| crystal | system | theory | remark | ¹⁷O quadrupolar coupling constant C_Q [MHz] |
|---|---|---|---|---|
| amorphous InGaZnO₄ cooled from the melt at 3 K/ps | O atom (bonded to 4 In at 2.21 to 2.28 Å), pristine structure from quench run 7 | HSE06 on r2SCAN geometries | such values missed their lab check; a learned potential made the glass | 2.63 |